crystal, system, functional, remark, result
"Si(111), with one F on each top Si atom", "etch step (*Si)SiF3 + F(g) → *Si• + SiF4(g) (F• breaking the last Si-Si back bond; once the site has reacted with 2 F2), 1.15 nm² cell", r²SCAN+rVV10, an adsorbed atom starts beneath the surface, "ΔE_ZPE for the reaction, from isolated reactants to isolated products 0.05 eV"
"alpha-cristobalite SiO2 (101) surface, single silanol coverage 4.9 /nm²", "reaction O-H* + CoCp2 → O-Co(C5H5)* + CpH (first ligand exchange), 1.63 nm² surface cell", r²SCAN+rVV10, its electronic state is in doubt, change in zero-point energy from the separated reactants to the separated products -0.04 eV
H-terminated Si(001)-(2×1) except at the reaction site, "reaction SiH3* → SiH* + H2(g) (elimination from an adsorbed fragment; the group's H leaves with one of its own H atoms) at the two atoms of one dimer (Ge-SiH3 and Ge-H), 2.36 nm² surface cell", r²SCAN+rVV10, other bonds change too, "ZPE contribution to the reaction energy, taken to the separated products -0.17 eV"
Mo(110) with 8.0 O per nm² on its terrace, "etch step *MoO + *O → MoO2(g) (the Mo is an adatom, and takes O from the terrace), 1.12 nm² cell", r²SCAN+rVV10, the initial surface has a lower form; the open-shell product is less sure, ΔE_ZPE for the reaction to the separated products -0.05 eV
amorphous Si3N4 with 4.3 F and 4.3 NH per nm², "etch step (*N)2SiF2 + HF(g) → (*N)SiF3 + *NH (HF breaking the Si-N back bond; once the site has reacted with 1 HF), at the Si that starts bonded to F at 1.58, F at 1.58, N at 1.72 and N at 1.74 Å, whose 1.72 Å bond breaks, 1.16 nm² cell", r²SCAN+rVV10, "its edge-sharing tetrahedra may be unusually reactive; one patch of a glass that a learned potential made; one site of one small amorphous model; the surface is metastable, as it has a lower form", ZPE correction to the reaction energy (separated reactants → product) 0.12 eV
"fluorinated monoclinic HfO2(001), with 7.6 bridging F per nm²", "etch step *HfF2 + HCl(g) → *HfF2-Cl + H (on 1 O) (HCl splitting its H-Cl bond), 1.06 nm² surface cell", r²SCAN+rVV10, "the surface is metastable, as it has a lower form", "zero-point energy correction to the reaction energy, from separated reactants to product 0.14 eV"
clean Si(001)-(2×1) surface, "reaction BH3(g) → BH2* + H* (dissociative adsorption; BH2 goes to the C atom and H to the Si atom) at the two atoms of one dimer (bare Si and bare C), 2.36 nm² surface cell", r²SCAN+rVV10, -, zero-point energy correction to the reaction energy from the separated reactants to the product 0.10 eV
"fluorinated α-Al2O3(0001), with 5.1 terminal F and 5.1 bridging F per nm²", "etch step *AlF2 + HF(g) → *AlF2-F + H (on 1 O) (HF splitting its H-F bond), 1.37 nm² surface cell", r²SCAN+rVV10, other bonds change too; the product isn't quite the equation's, ZPE correction to the reaction energy (separated reactants → product) 0.12 eV